Computed values

When WO2Cl2 (space group Pmc21) (-3% biaxial strain in the (100) plane) is calculated with r2SCAN+rVV10, the average volume per atom is 22 Å³/atom. We ran DFT (LDA) on Se3TeW2 (space group P-6m2, no. 187) and found that its directionally averaged hole effective mass (harmonic mean) is 0.782 m0. We ran DFT (LDA) on Ti2WPt (space group Fm-3m) (on the lattice of Ti2WCu) and found that its average DOS within approximately ±0.2 eV of the Fermi level is 0.339 states/eV per atom. We ran EAM (force field) on CuTaTi (space group P4/nmm, no. 129) (3 GPa) (remark: without LO-TO splitting) and found that its highest Γ-point phonon frequency is 258 cm⁻¹.